NH<sub>2</sub>/H-terminated Si(100)-(2×1) (one of each per dimer, all NH<sub>2</sub> on the same side of the dimer row), band of the bend of NH bonded to two Si (the higher in wavenumber of 2 such; one mode per cell) at the reacting site after the step N-H* + SiMe3(NMe2) → N-SiMe3* + HNMe2, slab model with a cell area of 1.2 nm² / DFT-PBEsol (remark: not checked against measurements; the product may have lower forms; rough, from few k-points) / infrared intensity (per cell, summed over both in-plane directions) 49 km/mol
OH-terminated amorphous SiO<sub>2</sub> (4.1 OH nm⁻²), band of the symmetric Si-Cl stretch of Cl bonded to Si (one mode per cell) at the reacting site after the step O-H* + Si2Cl6 → O-Si(SiCl3)Cl2* + HCl (SiCl3 = trichlorosilyl), slab model with a cell area of 1.5 nm² / rev-vdW-DF2 (remark: not checked against measurements; one small patch, and a learned potential made the glass; the product may have lower forms; less sure, as it couples to atoms that were held) / infrared intensity (per cell, field normal to the surface) 23 km/mol